Calculated properties

Crystal & Case & Functional & Remark & Lowest resonance frequency of phonon scattering from scattering phase shifts, sharp and broad resonances alike [THz] \\
\hline
wurtzite aluminum nitride & interstitial W ($\mathrm{W_{i}}$), charge-neutral & r2SCAN + T-matrix & not checked against measurements & 4.5 \\
4H-silicon carbide & Re replacing Si ($\mathrm{Re_{Si}}$), 4H, Si(h) site, charge state +1, 2 unpaired electrons & PBEsol (partly with r2SCAN force constants) + T-matrix & not checked against measurements; the defect's scattering is probably a little low; a charged defect's resonance can depend on the cell's size; leaves out scattering by the defect's spin or reorientation; from a small supercell, whose images affect the defect strongly & 3.6 \\